First-principles data

| compound | system | method | remark | TS energy vs. gas-phase reactant [eV] |
|---|---|---|---|---|
| (CH₃)₃CNH₂* dissociation into CH₃C(CH₂)(CH₃)NH₂* + H* on the Ir(111) surface at an acac coverage of 3.1 nm⁻² | 1.61 nm² cell, acac: acetylacetonate | optB88-vdW//rev-vdW-DF2 | the same calculation in rev-vdW-DF2 missed its lab check on clean surfaces' barriers; the layer has a lower arrangement that the search missed; the layer rearranges into a higher form than its reference, and a lower one may exist; the search may have missed a lower arrangement of the layer; any barrier to entering the layer is left out | 0.34 |
| the reaction CH3OH* → CH2OH* + H* on Mo(110) precovered with 5.3 Cl per nm² | 1.12 nm² cell | rev-vdW-DF2 | this method missed its lab check on clean surfaces' barriers; the barrier may be too high, as the path starts above the reactants' lowest state; any barrier to entering the layer is left out | 0.29 |